Simulation summary

DFT (PBEsol) run on TaSi2 (space group Fddd), (001) surface, 8.7 Å film finished: surface energy = 2.5 J/m2